Simulation summary

KNa4Cl5 (space group R-3m) was studied in r2SCAN+rVV10, where its cell volume per atom equals 23 A^3/atom.

CaAlGe (space group P-6m2) was studied in DFT (r2SCAN), where its smallest principal value of ħω_p equals 3.70 eV, its solar absorptance of a flat surface equals 55 %, its −ε1/ε2 at 300 nm equals 0.35, its R at 300 nm equals 55 %, its visible light transmittance of a film 10 nm thick equals 42 % and its difference in reflectivity between polarization directions at a wavelength of 300 nm equals 27 points.

Within r2SCAN+rVV10, Rb2KBi (space group P63/mmc) is found to have a total magnetic moment per atom of 0.0 μB per atom.

Ca2PtCuP2 (space group P-6m2) was studied in r2SCAN+rVV10, where its smallest principal value of ħω_p equals 0.76 eV, its solar absorptance of a flat surface equals 55 %, its −ε1/ε2 at 633 nm equals 0.00 and its R at 633 nm equals 37 %.

Within linear response in PBEsol, HfZr2Zn (space group P4/mmm) is found to have an electron-phonon coupling strength of 0.77.

Within DFT (r2SCAN), HgPd2Te3 (space group P-3m1) is found to have a phonon-limited resistivity at 300 K along the most conductive direction (r2SCAN) of 63.36 μΩ cm.

Mg4O3(CN2) (space group R-3m) was studied in DFT (r2SCAN), where its effective mass of electrons equals 1.55 m_e.

Within DFT (r2SCAN), Mg2RhH6 (space group Fm-3m) is found to have a total magnetic moment per atom of 0.0 μB per atom.

Tl5Se2Cl (space group P4/ncc) was studied in r2SCAN+rVV10, averaged at 300 K, where its average effective mass of holes equals 0.25 m_e.

Within r2SCAN+rVV10, ThCuBeSi2 (space group I-4m2) is found to have a ΔHf of -0.5 eV/atom.

Within DFT (r2SCAN), LiTl2GaF6 (space group R-3m) is found to have a ΔHf of -2.6 eV/atom.

Cs3RbKI5 (space group R3m) was studied in r2SCAN+rVV10, where its density equals 4.35 g/cm^3, its energy relative to competing phases equals 18 meV/atom and its energy of cohesion equals 2.88 eV/atom.

ThReSi3 (space group I4mm) was studied in r2SCAN+rVV10, where its calculated band gap Eg equals 0.0 eV.

MgPd6BBi (space group F-43m) was studied in DFT-PBEsol, where its average linear CTE at 300 K from full quasi-harmonic PBEsol calculations equals 13.9 ×10⁻⁶ K⁻¹ and its fraction of the positive thermal expansion canceled by negative-Grüneisen modes at 300 K (PBEsol) equals 0.0 %.

Within r2SCAN+rVV10, half-Heusler YPdBi is found to have a largest principal effective mass of holes of 0.20 m_e, a VB1–VB2 splitting at the VBM of 0.00 eV, a minimum CB to CB+1 separation ΔE_min around the CBM of 1.03 eV, a minimum VB1–VB2 splitting over states near the VBM of 0.00 eV, a larger of the average electron and hole effective masses of 0.50 m_e and a contrast in directionality between electrons and holes of 1.0.

CaOsCdH6 (space group F-43m) was studied in hybrid DFT (HSE06), where its calculated minimum direct energy gap equals 4.22 eV.